DFT results

hexagonal BaO9Si4 [P-6c2], B replacing Si (B_Si) (6-fold site), 1 out of 8 | HSE06 (remark: doubtful: it includes the strain energy of another functional's geometry) | substitution energy: 5.39 eV